When a Zn atom (with a share of the trapped electrons; neighbours O at 1.90 and 1.94 Å; nearest metal Ga at 2.57 Å; 1.44 Å from the defect) at an O vacancy (charge 0; the missing O was bonded to 1 In, 1 Ga and 1 Zn; nearest metals Zn at 1.4 Å, Ga at 1.7 Å, In at 1.9 Å, Zn at 2.8 Å and Zn at 3.4 Å) in a-InGaZnO<sub>4</sub> (low density, 5.53 g/cc) is calculated with HSE06 on r2SCAN geometries (remark: such values missed their lab check; a learned potential made the glass), the ⁶⁷Zn C_Q is 46.8 MHz and the EFG asymmetry parameter η is 0.15.